Calculated properties

[r²SCAN] AgInMo2O8 (P-3m1), (10-11) surface, ending in half a plane of Ag over O: computed surface gap = 3.24 eV
[r²SCAN] Zn₂Ge₂AsP₃ (C2), (100)-oriented surface, top layer a half layer of P, then ZnGe: computed surface gap = 0.80 eV
[r2SCAN+rVV10] InTeS (P21/c), (001) surface, ending in InTeS over InTeS: computed surface gap = 0.11 eV
[r2SCAN+rVV10] CuSeO4·5H2O (P-1), (011) surface, ending in O (out of OH2) over 2 H (out of OH2) and H: computed surface gap = 1.29 eV
[r²SCAN] SrGe2 (Pnma), (101) surface, ending in Ge over 3 Ge: computed surface gap = 0.63 eV
[r²SCAN] CsOH·2H₂O (Pca2₁), (110)-oriented surface, top layer 2 H (out of OH₂), then O₂H₂ (out of O₂H₄), a half layer of H, 2 H (out of O₂H₄), O (out of OH₂) and OH: computed surface gap = 4.72 eV
[r²SCAN] CuRuF6 (P-1), (10-1) surface, ending in half a plane of F over 2 F and CuRu: computed surface gap = 0.15 eV
[r²SCAN] Sr₃MoN₄ (C2/c), (110)-oriented surface, top layer a half layer of N, then N: computed surface gap = 1.74 eV
[r²SCAN] BaAg₂SnS₄ (I222), (010)-oriented surface, top layer 2 S, then BaAg₂Sn: computed surface gap = 0.82 eV
[r²SCAN] CuMg2(PO4)2 (P-1), (011) surface, ending in Mg over O: computed surface gap = 1.50 eV
[r2SCAN+U+rVV10] C₄H₈K₂N₄NiO₁₀ (P2₁/c), (011)-oriented surface, top layer 2 H, then H: computed surface gap = 1.98 eV
[r²SCAN] delafossite AgRhO₂ (R-3m), (10-11)-oriented surface, top layer a half layer of Ag, then O: computed surface gap = 0.00 eV
[r²SCAN] InGaN₂ (I-42d), (110)-oriented surface, top layer N, then InGa: computed surface gap = 0.66 eV
[r²SCAN] gallium(II) oxide (P4₁2₁2), (110)-oriented surface, top layer O, then GaO: computed surface gap = 3.24 eV
[r²SCAN] alpha-quartz GeO2 (P3121), (01-11) surface, ending in O over GeO: computed surface gap = 1.99 eV
[r²SCAN] NaAlP₂S₆ (Fdd2), (110)-oriented surface, top layer 2 S (out of 6 S), then 4 S (out of 6 S) and P: computed surface gap = 2.18 eV
[r2SCAN+rVV10] Ba5P4 (Pnma), (100) surface, ending in 2 Ba over 2 Ba and P: computed surface gap = 0.80 eV
[r²SCAN] Ca₅Si₂N₆ (C2/m), (11-2)-oriented surface, top layer Ca, then Ca₂N₂: computed surface gap = 1.65 eV
[r2SCAN+rVV10] HgCdTe2 (R3m), (11-20) surface, ending in HgCdTe2 over HgCdTe2: computed surface gap = 0.17 eV
[r²SCAN] ilmenite-type zinc metasilicate (R-3), (11-23)-oriented surface, top layer Zn, then 2 O: computed surface gap = 4.06 eV
[r2SCAN+U] Ca₂CoWO₆ (P2₁/c), (010)-oriented surface, top layer O, then O: computed surface gap = 2.69 eV
[r²SCAN] chalcopyrite copper indium disulfide, (110)-oriented surface, top layer S, then CuIn: computed surface gap = 0.36 eV
[r²SCAN] Ca₄N₂S (Cmcm), (001)-oriented surface, top layer a half layer of CaS, then Ca: computed surface gap = 0.21 eV
[r²SCAN] NaNd2IrO6 (P21/c), (010) surface, ending in O over O (remark: 4f levels left out): computed surface gap = 0.21 eV
[r²SCAN] Cs₂NaC₆N₉ (P6₃/m), (21-30)-oriented surface, top layer 0.5 N (out of NaN), then C, 2 N (out of CN₂), C, a half layer of N, Cs, C (out of CN₂), N, NaN₀.₅ (out of NaN) and N: computed surface gap = 4.16 eV
[r²SCAN] double perovskite Ca₂InNbO₆, (10-1)-oriented surface, top layer O, then O, O and Ca: computed surface gap = 3.21 eV
[r2SCAN+rVV10] HgZn₃Te₄ (Pmn2₁), (010)-oriented surface, top layer Zn₂Te₂, then Te: computed surface gap = 1.18 eV
[r²SCAN] celestine (SrSO4) (Pnma), (210) surface, ending in O over O and SrSO2: computed surface gap = 6.23 eV
[r²SCAN] CaBiO₂F (P2₁/m), (001)-oriented surface, top layer Bi, then O: computed surface gap = 1.82 eV
[r²SCAN] Cu2FeSiS4 (Pmn21), (120) surface, ending in CuS over FeS and CuS: computed surface gap = 0.90 eV
[r²SCAN] Ag3AuS2 (R32), (02-21) surface, ending in S over Ag: computed surface gap = 1.40 eV
[r²SCAN] bowieite (dirhodium trisulfide), (010)-oriented surface, top layer S, then 2 S: computed surface gap = 0.14 eV